Relaxed structures from a DFT study of these cases:
- F on N's site with added H near the interface of Si3N4 on the polar faces of GaN
- F on N's site near the interface of Si3N4 on the polar faces of GaN

They can include metastable forms and reference structures, such as a clean host or a free molecule. Learned potentials proposed many of the starting structures, and made any amorphous part.

A periodic cell (FGa75H22N145Si50, charge +3), relaxed in r2SCAN:
293
Lattice="11.4786 0 0 -0.4415 11.4701 0 -0.2932 -0.2245 23.9293" pbc="T T T"
H 7.203 10.327 0.013
N 10.154 1.234 0.438
N 0.024 6.625 0.559
N 9.179 4.399 0.683
N 1.682 0.436 0.845
N 6.986 1.969 0.803
N 3.834 2.714 0.833
N 0.757 3.561 0.835
N 6.123 4.983 0.752
N 2.162 8.858 0.815
N 10.528 9.637 0.78
N 4.297 11.095 0.779
N 3.054 5.772 0.891
N 8.293 7.356 0.932
N 5.252 8.081 0.875
N 7.404 10.412 1.001
Ga 8.734 2.492 1.219
Ga 0.392 1.676 1.337
Ga 1.788 7.034 1.316
Ga 10.119 7.84 1.302
Ga 0.838 10.185 1.348
Ga 9.214 10.984 1.277
Ga 6.514 0.278 1.431
Ga 3.373 0.904 1.433
Ga 5.681 3.175 1.382
Ga 2.577 4.072 1.444
Ga 10.941 4.858 1.386
Ga 7.833 5.55 1.426
Ga 4.759 6.263 1.386
Ga 6.98 8.627 1.523
Ga 3.913 9.345 1.469
N 0.347 1.734 3.331
N 8.79 2.499 3.26
N 10.962 4.82 3.347
N 10.087 7.851 3.347
N 0.813 10.123 3.343
N 9.205 10.944 3.279
N 6.526 0.195 3.394
N 3.469 0.945 3.397
N 5.645 3.256 3.357
N 2.567 3.995 3.399
N 7.863 5.534 3.36
N 4.817 6.318 3.372
N 1.703 7.095 3.366
N 6.982 8.621 3.442
N 3.901 9.366 3.398
Ga -0.04 6.591 3.814
Ga 7.003 1.993 3.93
Ga 9.188 4.251 3.949
Ga 3.041 5.787 3.942
Ga 8.285 7.316 3.943
Ga 10.529 9.694 3.91
Ga 1.683 0.453 3.96
Ga 10.082 1.24 3.972
Ga 3.9 2.726 4.008
Ga 0.814 3.486 3.972
Ga 6.087 5.016 3.993
Ga 5.212 8.085 4.032
Ga 2.124 8.883 3.996
Ga 7.445 10.433 3.981
Ga 4.341 11.16 4.035
N 6.997 1.979 5.916
N 0.822 3.481 5.939
N 9.193 4.255 5.914
N 6.112 5.019 5.945
N 3.04 5.785 5.926
N 8.278 7.326 5.928
N 10.527 9.68 5.922
N 1.687 0.439 5.954
N 10.089 1.221 5.954
N 3.896 2.736 5.968
N 5.209 8.094 5.979
N 2.133 8.894 5.958
N 7.455 10.412 5.951
N 4.344 11.162 5.988
N -0.085 6.583 6.103
Ga 9.998 7.937 6.243
Ga 7.865 5.52 6.542
Ga 6.553 0.21 6.589
Ga 3.448 0.962 6.606
Ga 0.383 1.699 6.613
Ga 8.737 2.468 6.572
Ga 5.665 3.229 6.576
Ga 2.584 4.008 6.594
Ga 10.941 4.634 6.564
Ga 4.806 6.29 6.581
Ga 1.859 7.12 6.562
Ga 6.963 8.646 6.554
Ga 3.905 9.392 6.603
Ga 0.814 10.152 6.62
Ga 9.196 10.93 6.607
H -0.092 6.617 7.128
N 8.751 2.502 8.528
N 5.666 3.227 8.53
N 10.99 4.768 8.521
N 7.881 5.548 8.48
N 4.801 6.289 8.532
N 1.726 7.091 8.512
F 10.069 7.816 8.469
N 6.992 8.64 8.502
N 3.878 9.359 8.543
N 6.555 0.187 8.555
N 3.455 0.962 8.565
N 0.386 1.709 8.592
N 2.577 4.015 8.554
N 0.807 10.129 8.598
N 9.215 10.9 8.578
Ga 5.203 8.089 9.147
Ga 10.07 1.265 9.211
Ga 6.985 1.973 9.197
Ga 3.906 2.742 9.224
Ga 9.196 4.289 9.15
Ga 6.109 4.987 9.166
Ga 3.057 5.776 9.209
Ga 8.122 7.287 9.17
Ga 7.436 10.407 9.22
Ga 4.326 11.142 9.187
Ga 1.744 0.463 9.294
Ga 0.859 3.468 9.263
Ga 0.14 6.402 9.264
Ga 2.142 8.865 9.258
Ga 10.618 9.993 9.466
N 8.364 7.386 11.016
N 10.06 1.242 11.141
N 9.204 4.345 11.055
N 6.15 4.986 11.105
N 3.009 5.802 11.141
N -0.055 6.634 11.079
N 5.254 8.048 11.07
N 4.279 11.093 11.114
N 6.995 1.966 11.154
N 3.9 2.757 11.168
N 0.831 3.524 11.241
N 2.152 8.831 11.193
N 7.433 10.401 11.171
N 1.716 0.421 11.255
N 10.559 9.771 11.371
Ga 6.469 0.167 11.736
Ga 8.767 2.567 11.718
Ga 10.957 4.839 11.709
Ga 7.873 5.615 11.745
Ga 4.806 6.253 11.722
Ga 10.096 7.911 11.748
Ga 6.995 8.602 11.726
Ga 5.668 3.214 11.8
Ga 3.948 9.289 11.78
Ga 3.489 0.966 11.882
Ga 0.354 1.701 11.87
Ga 2.615 4.046 11.947
Ga 1.708 7.055 11.862
Ga 9.093 11.035 11.959
Ga 0.977 10.114 12.079
H 3.675 1.095 13.446
H 0.218 1.487 13.398
N 6.112 0.016 13.561
N 8.956 2.954 13.556
N 10.804 5.2 13.604
N 8.095 5.779 13.636
N 5.024 6.1 13.602
N 10.006 7.82 13.623
N 6.993 8.274 13.589
N 4.071 8.684 13.746
N 2.958 4.282 13.802
N 1.41 7.131 13.75
N 9.043 -0.014 13.944
N 5.588 3.132 13.869
H -0.01 4.533 14.045
N 1.58 9.816 13.969
H 6.559 3.387 14.091
Si 9.156 4.573 14.106
H 4.276 9.616 14.144
Si 8.41 7.424 14.166
Si 5.504 7.606 14.21
Si -0.209 6.84 14.287
Si 4.563 4.649 14.371
H 0.461 2.649 14.474
Si 2.398 8.334 14.505
H 9.342 10.966 14.512
Si 5.628 1.338 14.619
Si 6.969 11.173 14.635
Si 8.852 1.724 14.733
N 0.557 3.407 15.15
N 7.281 1.373 15.297
Si 2.183 3.906 15.279
Si 0.902 10.6 15.266
N 1.528 0.807 15.505
N 10.676 10.641 15.678
N 3.382 2.738 15.844
N 9.209 4.321 15.764
N 4.67 0.459 15.909
N 10.115 1.835 15.913
N 5.704 7.646 15.911
N 8.479 7.861 15.859
N 6.596 10.167 15.93
N -0.382 6.789 16.021
N 4.719 4.833 16.093
Si 10.627 3.458 16.191
N 2.815 8.038 16.175
Si -0.091 0.8 16.296
Si 3.029 1.178 16.283
H 9.036 5.099 16.389
N 1.96 5.259 16.396
Si 7.047 8.584 16.456
Si 9.81 7.582 16.912
Si 4.386 7.923 16.914
N 1.294 10.019 16.895
Si 5.28 10.86 16.934
Si 4.548 3.34 16.992
H 6.448 2.074 17.09
Si 3.453 5.393 17.21
Si 0.511 5.749 17.165
Si -0.36 10.188 17.305
N 4.254 9.574 17.534
N 11.087 4.208 17.625
Si 2.518 9.167 17.616
N 5.704 2.359 17.73
H 6.814 6.037 17.844
N 2.596 1.35 17.926
N 10.307 8.909 17.948
N -0.136 0.308 18.008
N 9.401 6.426 18.092
N 4.071 6.695 18.108
N 6.861 0.113 18.178
N 3.499 3.999 18.2
N 7.092 8.76 18.161
H 2.058 0.605 18.343
N 0.61 6.745 18.596
H 8.74 2.137 18.673
Si 7.93 5.983 18.802
Si 2.674 2.727 18.938
Si 7.38 10.354 18.89
N 9.652 2.199 19.121
Si 10.069 3.88 19.064
Si 5.919 1.265 19.161
N 8.363 4.418 19.343
N 2.113 8.847 19.343
Si 10.366 0.677 19.419
Si 10.57 6.506 19.378
N 8.986 10.665 19.509
Si 6.506 8.116 19.726
Si 10.117 9.29 19.654
Si 4.283 6.271 19.834
Si 1.613 7.265 19.947
N 4.983 -0.079 19.958
N 1.303 3.023 19.969
N 3.819 2.291 20.118
N 10.935 4.974 20.089
N 5.434 4.894 20.176
N 2.57 5.855 20.28
N 7.502 6.853 20.256
N 9.904 7.764 20.326
N 4.899 7.917 20.281
N 6.647 9.744 20.326
N 6.406 2.463 20.379
Si 7.119 4.028 20.435
N 2.146 0.313 20.508
Si 1.136 4.651 20.614
N -0.023 9.88 20.611
Si 1.72 10.059 20.59
Si 3.779 0.732 20.793
Si 4.899 3.358 20.754
Si 4.785 9.724 20.808
N 10.992 0.932 21.135
Si 1.134 1.591 21.051
H -0.383 10.694 21.126
Si 8.694 7.369 21.473
H 0.169 8.234 21.531
N 0.709 7.368 21.575
N 3.14 9.867 21.687
Si 7.266 10.085 21.921
N 8.365 0.279 22.143
N 7.363 4.298 22.177
N 0.782 4.827 22.332
N 8.21 8.736 22.345
H 7.554 0.832 22.443
N 4.512 3.636 22.413
N 9.548 6.024 22.376
N 5.536 10.138 22.417
N 4.079 0.936 22.473
Si 9.803 1.257 22.473
N 1.672 2.291 22.541
N 10.119 3.031 22.52
H 5.492 6.13 22.564
Si -0.164 6.232 22.631
Si 8.969 4.392 22.823
Si 5.782 4.727 22.921
Si 4.052 10.823 22.949
Si 3.426 2.402 23.033
Si 0.379 3.345 23.032
H 1.933 8.634 23.721
H 10.153 9.388 23.687
H 7.951 7.297 23.847
H 4.995 7.916 23.783

A periodic cell (FGa75H22N145Si50, charge +3), relaxed in r2SCAN:
293
Lattice="11.4786 0 0 -0.4415 11.4701 0 -0.2932 -0.2245 23.9293" pbc="T T T"
H 7.211 10.296 0.028
N 10.159 1.229 0.439
N 0.032 6.622 0.553
N 9.185 4.393 0.684
N 1.685 0.432 0.843
N 6.991 1.962 0.804
N 3.835 2.711 0.832
N 0.762 3.558 0.831
N 6.128 4.979 0.757
N 2.17 8.854 0.811
N 10.536 9.628 0.786
N 4.301 11.091 0.78
N 3.058 5.769 0.869
N 5.265 8.08 0.892
N 8.306 7.351 0.96
N 7.409 10.401 1.015
Ga 8.741 2.486 1.217
Ga 0.399 1.676 1.337
Ga 1.791 7.028 1.329
Ga 10.146 7.829 1.321
Ga 0.848 10.18 1.348
Ga 9.224 10.977 1.277
Ga 6.517 0.272 1.429
Ga 3.375 0.901 1.433
Ga 5.682 3.166 1.376
Ga 2.579 4.075 1.442
Ga 10.953 4.861 1.39
Ga 7.84 5.536 1.425
Ga 4.755 6.259 1.381
Ga 6.988 8.622 1.546
Ga 3.913 9.341 1.473
N 0.354 1.732 3.331
N 8.793 2.49 3.259
N 10.968 4.814 3.325
N 1.706 7.091 3.337
N 0.822 10.12 3.343
N 9.213 10.939 3.281
N 6.53 0.189 3.396
N 3.473 0.942 3.396
N 5.647 3.249 3.352
N 2.568 3.997 3.397
N 7.87 5.524 3.383
N 4.816 6.317 3.37
N 10.11 7.841 3.358
N 3.908 9.362 3.403
N 7.005 8.606 3.488
Ga 7.007 1.991 3.927
Ga 9.222 4.236 3.94
Ga 3.03 5.796 3.948
Ga 8.332 7.305 3.85
Ga 10.539 9.69 3.91
Ga 1.686 0.451 3.96
Ga 10.093 1.236 3.971
Ga 3.895 2.725 4.002
Ga 0.811 3.492 3.975
Ga 6.073 5.009 3.977
Ga -0.013 6.559 3.951
Ga 5.208 8.077 4.037
Ga 2.123 8.863 3.998
Ga 7.457 10.444 3.984
Ga 4.341 11.156 4.038
N 7.002 1.992 5.917
N 0.808 3.503 5.943
N 9.228 4.242 5.909
N 6.072 5.011 5.931
N 3.026 5.799 5.932
N -0.033 6.546 5.943
N 10.542 9.688 5.922
N 1.687 0.455 5.953
N 10.098 1.209 5.953
N 3.886 2.735 5.962
N 5.207 8.097 5.982
N 2.116 8.876 5.963
N 7.457 10.44 5.952
N 4.341 11.158 5.992
N 8.347 7.368 6.064
Ga 10.216 7.902 6.251
Ga 7.82 5.348 6.514
Ga 6.545 0.228 6.592
Ga 3.444 0.964 6.606
Ga 0.383 1.726 6.612
Ga 8.76 2.453 6.571
Ga 5.642 3.212 6.575
Ga 2.575 4.018 6.585
Ga 10.982 4.755 6.573
Ga 4.773 6.299 6.589
Ga 1.749 7.084 6.572
Ga 6.915 8.72 6.559
Ga 3.875 9.384 6.601
Ga 0.829 10.169 6.615
Ga 9.21 10.921 6.614
H 8.404 7.156 7.065
N 8.747 2.508 8.526
N 5.661 3.232 8.527
N 10.982 4.776 8.524
N 7.874 5.56 8.454
N 4.794 6.295 8.536
N 1.725 7.101 8.518
F 10.09 7.804 8.461
N 6.987 8.646 8.505
N 3.874 9.367 8.542
N 6.552 0.193 8.556
N 3.454 0.97 8.564
N 0.384 1.719 8.593
N 2.573 4.022 8.55
N 0.807 10.142 8.598
N 9.213 10.903 8.582
Ga 9.201 4.294 9.144
Ga 10.071 1.273 9.211
Ga 6.982 1.98 9.198
Ga 3.895 2.751 9.224
Ga 6.091 4.99 9.168
Ga 3.037 5.787 9.206
Ga 0.101 6.444 9.192
Ga 8.077 7.285 9.229
Ga 5.185 8.096 9.152
Ga 7.436 10.418 9.228
Ga 4.321 11.148 9.188
Ga 1.741 0.475 9.294
Ga 0.849 3.486 9.255
Ga 2.136 8.868 9.253
Ga 10.622 10.006 9.471
N 9.192 4.355 11.049
N -0.069 6.65 11.041
N 8.35 7.39 11.045
N 10.055 1.249 11.14
N 6.142 4.993 11.103
N 3.001 5.81 11.139
N 5.249 8.055 11.073
N 4.275 11.1 11.114
N 6.99 1.973 11.153
N 3.894 2.765 11.168
N 0.823 3.535 11.237
N 2.147 8.841 11.19
N 7.43 10.408 11.176
N 1.711 0.431 11.256
N 10.554 9.78 11.374
Ga 6.463 0.176 11.738
Ga 8.764 2.575 11.715
Ga 10.953 4.862 11.685
Ga 4.794 6.259 11.723
Ga 10.102 7.916 11.747
Ga 6.981 8.617 11.742
Ga 5.66 3.218 11.801
Ga 7.862 5.61 11.76
Ga 1.689 7.062 11.842
Ga 3.939 9.296 11.782
Ga 3.484 0.974 11.881
Ga 0.349 1.715 11.868
Ga 2.606 4.056 11.945
Ga 9.092 11.043 11.963
Ga 0.974 10.123 12.08
H 3.676 1.1 13.445
H 0.212 1.496 13.395
N 6.11 0.018 13.561
N 8.952 2.958 13.554
N 10.8 5.206 13.591
N 8.09 5.78 13.644
N 5.023 6.103 13.602
N 10.001 7.823 13.622
N 6.988 8.278 13.597
N 1.403 7.134 13.739
N 4.067 8.686 13.746
N 2.956 4.285 13.8
N 9.04 -0.011 13.944
N 5.586 3.135 13.868
H -0.01 4.537 14.023
N 1.577 9.819 13.968
H 6.558 3.389 14.089
Si 9.158 4.576 14.104
H 4.27 9.617 14.147
Si 8.407 7.427 14.169
Si 5.499 7.608 14.213
Si -0.212 6.841 14.283
Si 4.561 4.651 14.371
H 0.459 2.652 14.468
Si 2.393 8.334 14.501
H 9.34 10.97 14.513
Si 5.624 1.34 14.618
Si 6.967 11.176 14.637
Si 8.849 1.728 14.732
N 0.555 3.411 15.144
N 7.278 1.377 15.296
Si 2.181 3.908 15.276
Si 0.898 10.602 15.266
N 1.525 0.808 15.504
N 10.672 10.643 15.677
N 3.38 2.739 15.842
N 9.211 4.324 15.761
N 4.667 0.46 15.908
N 10.114 1.838 15.91
N 5.7 7.646 15.913
N 8.477 7.863 15.86
N 6.593 10.168 15.93
N -0.384 6.79 16.018
N 4.717 4.833 16.092
Si 10.628 3.46 16.188
N 2.811 8.038 16.172
Si -0.094 0.801 16.295
Si 3.026 1.179 16.282
H 9.037 5.101 16.387
N 1.959 5.259 16.396
Si 7.044 8.586 16.457
Si 9.809 7.583 16.912
Si 4.381 7.923 16.914
N 1.29 10.02 16.894
Si 5.277 10.86 16.935
Si 4.546 3.34 16.991
H 6.446 2.074 17.09
Si 3.451 5.392 17.21
Si 0.508 5.75 17.164
Si -0.363 10.19 17.304
N 4.25 9.574 17.533
N 11.087 4.208 17.623
Si 2.514 9.167 17.614
N 5.701 2.359 17.73
H 6.812 6.039 17.844
N 2.595 1.351 17.925
N 10.305 8.91 17.948
N -0.138 0.309 18.006
N 9.399 6.426 18.092
N 4.067 6.695 18.108
N 6.859 0.113 18.179
N 3.497 3.998 18.2
N 7.09 8.76 18.162
H 2.057 0.605 18.342
N 0.607 6.746 18.594
H 8.738 2.138 18.674
Si 7.928 5.983 18.802
Si 2.673 2.726 18.938
Si 7.378 10.354 18.892
N 9.65 2.2 19.12
Si 10.068 3.88 19.062
Si 5.918 1.264 19.161
N 8.361 4.418 19.341
N 2.111 8.846 19.341
Si 10.364 0.677 19.418
Si 10.568 6.507 19.38
N 8.984 10.665 19.51
Si 6.505 8.115 19.727
Si 10.114 9.29 19.655
Si 4.28 6.27 19.834
Si 1.611 7.264 19.946
N 4.984 -0.08 19.959
N 1.301 3.022 19.967
N 3.817 2.29 20.12
N 10.933 4.974 20.087
N 5.433 4.894 20.177
N 2.568 5.854 20.277
N 7.5 6.851 20.257
N 9.899 7.764 20.328
N 4.897 7.916 20.28
N 6.648 9.742 20.329
N 6.406 2.462 20.379
Si 7.118 4.028 20.435
N 2.146 0.311 20.506
Si 1.134 4.649 20.613
N -0.025 9.88 20.61
Si 1.719 10.058 20.59
Si 3.779 0.731 20.794
Si 4.899 3.357 20.755
Si 4.784 9.722 20.81
Si 1.134 1.589 21.049
N 10.992 0.93 21.134
H -0.384 10.694 21.125
Si 8.691 7.366 21.477
H 0.168 8.231 21.528
N 0.708 7.366 21.571
N 3.138 9.866 21.686
Si 7.263 10.081 21.926
N 8.366 0.274 22.147
N 7.364 4.297 22.177
N 0.78 4.825 22.328
H 7.555 0.83 22.445
N 4.515 3.633 22.415
N 9.547 6.022 22.377
N 8.202 8.729 22.354
N 5.534 10.133 22.42
N 4.079 0.933 22.474
Si 9.804 1.253 22.474
N 1.674 2.29 22.538
N 10.12 3.027 22.52
H 5.493 6.129 22.57
Si -0.162 6.231 22.633
Si 8.971 4.389 22.824
Si 5.784 4.724 22.922
Si 3.425 2.4 23.033
Si 0.382 3.343 23.03
Si 4.051 10.82 22.95
H 1.942 8.63 23.717
H 10.16 9.373 23.693
H 5.021 7.923 23.801
H 7.964 7.301 23.874

A periodic cell (FGa75H22N145Si50, charge +1), relaxed in r2SCAN:
293
Lattice="11.4786 0 0 -0.4415 11.4701 0 -0.2932 -0.2245 23.9293" pbc="T T T"
H 7.292 10.273 0.036
N 10.162 1.218 0.453
N 0.033 6.62 0.545
N 9.181 4.393 0.687
N 6.995 1.953 0.798
N 3.839 2.702 0.842
N 0.765 3.553 0.837
N 6.133 4.971 0.767
N 2.167 8.853 0.836
N 10.541 9.624 0.793
N 4.303 11.083 0.786
N 1.686 0.416 0.854
N 3.061 5.766 0.857
N 8.305 7.346 0.933
N 5.27 8.074 0.901
N 7.429 10.391 1.028
Ga 8.74 2.484 1.249
Ga 10.135 7.83 1.349
Ga 9.244 10.959 1.34
Ga 6.534 0.258 1.442
Ga 0.405 1.667 1.361
Ga 5.693 3.159 1.403
Ga 10.951 4.86 1.409
Ga 4.754 6.255 1.406
Ga 1.79 7.022 1.354
Ga 0.837 10.169 1.404
Ga 3.372 0.89 1.459
Ga 2.584 4.078 1.459
Ga 7.847 5.551 1.461
Ga 3.918 9.33 1.494
Ga 7.004 8.603 1.575
N 0.358 1.724 3.342
N 8.799 2.482 3.27
N 10.969 4.809 3.324
N 1.703 7.083 3.339
N 10.111 7.826 3.312
N 9.234 10.912 3.327
N 6.538 0.181 3.401
N 3.471 0.932 3.413
N 5.654 3.244 3.365
N 2.571 3.993 3.403
N 7.878 5.537 3.385
N 4.817 6.308 3.378
N 3.909 9.355 3.416
N 0.801 10.105 3.386
N 7.011 8.599 3.483
Ga 1.678 0.432 3.994
Ga 10.097 1.219 3.997
Ga 7.013 1.981 3.95
Ga 3.899 2.723 4.017
Ga 0.805 3.494 3.987
Ga 9.215 4.248 3.964
Ga 6.098 5.016 4.004
Ga 3.027 5.797 3.969
Ga -0.041 6.577 3.987
Ga 8.368 7.32 4.028
Ga 2.121 8.852 4.021
Ga 10.528 9.602 4.023
Ga 7.463 10.419 4.011
Ga 5.229 8.072 4.052
Ga 4.348 11.146 4.053
N 7.005 1.974 5.928
N 0.816 3.483 5.947
N 9.218 4.253 5.918
N 6.102 5.015 5.949
N 3.032 5.795 5.94
N -0.025 6.52 5.907
N 1.681 0.43 5.978
N 10.098 1.203 5.968
N 3.896 2.73 5.971
N 8.356 7.322 5.979
N 5.224 8.09 5.991
N 2.125 8.872 5.979
N 10.514 9.561 6.015
N 7.466 10.412 5.971
N 4.349 11.151 6.002
Ga 7.875 5.522 6.516
Ga 7.008 8.622 6.542
Ga 6.565 0.199 6.599
Ga 3.446 0.954 6.605
Ga 0.383 1.719 6.624
Ga 8.76 2.479 6.571
Ga 5.667 3.228 6.573
Ga 2.576 4.016 6.582
Ga 10.986 4.756 6.566
Ga 4.785 6.292 6.586
Ga 1.719 7.072 6.567
Ga 3.889 9.367 6.604
Ga 0.787 10.127 6.635
Ga 9.233 10.887 6.625
Ga 10.151 7.731 6.741
N 8.728 2.537 8.53
N 5.651 3.227 8.53
N 2.571 4.033 8.548
N 10.978 4.778 8.535
N 7.832 5.526 8.458
N 4.772 6.299 8.545
N 1.694 7.111 8.523
N 6.96 8.665 8.498
N 6.556 0.194 8.571
N 3.465 0.982 8.566
N 0.394 1.75 8.611
N 3.865 9.375 8.553
N 0.809 10.184 8.636
N 9.211 11.007 8.595
Ga -0.169 6.679 8.938
Ga 9.189 4.322 9.117
Ga 6.077 4.994 9.148
Ga 8.129 7.295 9.052
Ga 5.192 8.1 9.128
Ga 10.065 1.33 9.194
Ga 6.98 1.985 9.185
Ga 3.888 2.768 9.203
Ga 0.83 3.547 9.238
Ga 2.983 5.816 9.178
Ga 2.114 8.871 9.232
Ga 7.465 10.417 9.205
Ga 4.325 11.151 9.172
Ga 1.752 0.509 9.284
Ga 10.613 10.1 9.508
F 9.616 8.52 9.616
N 9.161 4.377 11.049
N -0.104 6.742 10.968
N 8.031 7.198 10.975
N 10.058 1.296 11.142
N 6.048 4.94 11.101
N 2.982 5.825 11.13
N 5.226 8.063 11.07
N 4.286 11.113 11.115
N 6.987 1.969 11.159
N 3.868 2.784 11.16
N 0.799 3.599 11.237
H 9.027 7.178 11.151
N 2.133 8.885 11.198
N 7.468 10.398 11.183
N 1.757 0.526 11.27
N 10.661 9.995 11.504
Ga 10.924 4.952 11.616
Ga 6.486 0.163 11.722
Ga 8.762 2.597 11.702
Ga 4.767 6.265 11.703
Ga 6.955 8.621 11.727
Ga 5.627 3.191 11.785
Ga 7.73 5.492 11.784
Ga 1.69 7.078 11.78
Ga 3.935 9.305 11.754
Ga 3.525 1.015 11.864
Ga 0.347 1.779 11.856
Ga 2.582 4.08 11.926
Ga 10.534 8.176 11.909
Ga 9.101 11.109 11.989
Ga 1.068 10.262 12.105
H 0.211 1.538 13.386
H 3.809 1.145 13.451
N 6.111 -0.002 13.552
N 8.937 2.969 13.556
N 10.796 5.222 13.566
N 8.084 5.783 13.645
N 5.016 6.107 13.594
N 10.004 7.832 13.646
N 6.981 8.289 13.594
N 1.379 7.174 13.71
N 4.066 8.688 13.742
N 2.945 4.293 13.796
N 5.57 3.137 13.861
N 9.028 0.016 13.965
H -0.009 4.541 13.959
N 1.613 9.857 13.991
H 6.543 3.38 14.082
Si 9.161 4.584 14.091
Si 8.389 7.429 14.149
H 4.274 9.623 14.131
Si 5.492 7.612 14.202
Si -0.207 6.822 14.296
Si 4.553 4.653 14.357
H 0.444 2.664 14.452
Si 2.397 8.352 14.488
H 9.33 10.995 14.523
Si 5.575 1.328 14.576
Si 6.954 11.191 14.641
Si 8.821 1.744 14.736
N 0.546 3.415 15.138
N 7.242 1.388 15.286
Si 2.172 3.909 15.267
Si 0.899 10.612 15.281
N 1.51 0.818 15.515
N 10.669 10.644 15.683
N 3.366 2.738 15.839
N 9.217 4.34 15.752
N 4.646 0.451 15.903
N 10.095 1.846 15.916
N 5.694 7.649 15.907
N 8.472 7.861 15.85
N 6.588 10.173 15.931
N -0.387 6.785 16.025
N 4.707 4.832 16.085
Si 10.623 3.465 16.18
N 2.804 8.039 16.165
Si -0.112 0.806 16.298
Si 3.016 1.18 16.285
H 9.043 5.116 16.377
N 1.951 5.259 16.393
Si 7.039 8.588 16.449
Si 9.8 7.583 16.909
Si 4.374 7.922 16.906
N 1.285 10.024 16.907
Si 5.266 10.861 16.929
Si 4.537 3.338 16.982
H 6.421 2.058 17.07
Si 3.445 5.39 17.205
Si 0.504 5.744 17.17
Si -0.37 10.195 17.311
N 4.244 9.57 17.531
N 11.082 4.204 17.621
Si 2.508 9.162 17.616
N 5.688 2.353 17.72
H 6.811 6.036 17.838
N 2.59 1.351 17.929
N 10.296 8.911 17.946
N -0.151 0.313 18.011
N 9.395 6.426 18.09
N 4.061 6.694 18.102
N 6.849 0.114 18.176
N 3.49 3.996 18.194
N 7.087 8.761 18.157
H 2.057 0.604 18.349
N 0.603 6.745 18.594
H 8.725 2.136 18.695
Si 7.924 5.981 18.8
Si 2.671 2.726 18.942
Si 7.368 10.355 18.889
N 9.644 2.198 19.126
Si 10.061 3.877 19.062
Si 5.904 1.268 19.158
N 8.355 4.416 19.338
N 2.107 8.841 19.342
Si 10.358 0.678 19.433
Si 10.565 6.504 19.381
N 8.976 10.665 19.509
Si 6.502 8.116 19.727
Si 10.105 9.288 19.656
Si 4.277 6.267 19.832
N 4.973 -0.079 19.953
N 1.298 3.018 19.97
Si 1.605 7.259 19.953
N 3.82 2.288 20.117
N 10.929 4.97 20.08
N 5.426 4.891 20.167
N 2.565 5.85 20.274
N 7.497 6.85 20.251
N 9.894 7.761 20.323
N 4.893 7.914 20.275
N 6.638 9.745 20.323
N 6.402 2.464 20.371
Si 7.116 4.028 20.441
N 2.141 0.31 20.507
Si 1.126 4.643 20.62
N -0.03 9.88 20.602
Si 1.716 10.055 20.591
Si 3.774 0.729 20.799
Si 4.897 3.358 20.761
Si 4.777 9.726 20.811
N 10.988 0.924 21.142
Si 1.129 1.586 21.059
H -0.389 10.694 21.119
Si 8.691 7.361 21.48
H 0.162 8.222 21.528
N 0.702 7.357 21.566
N 3.134 9.866 21.682
Si 7.255 10.085 21.925
N 8.361 0.275 22.154
N 7.362 4.293 22.177
N 0.773 4.818 22.327
N 8.2 8.736 22.327
N 4.516 3.627 22.418
N 9.545 6.015 22.367
N 5.526 10.135 22.41
H 7.561 0.816 22.505
N 4.077 0.928 22.475
Si 9.802 1.245 22.509
N 1.676 2.288 22.541
N 10.12 3.021 22.525
H 5.493 6.111 22.569
Si -0.164 6.226 22.654
Si 8.967 4.384 22.84
Si 5.786 4.714 22.947
Si 0.381 3.339 23.045
Si 4.049 10.817 22.965
Si 3.428 2.394 23.05
H 1.927 8.642 23.743
H 10.18 9.394 23.701
H 5.024 7.912 23.811
H 7.952 7.279 23.852
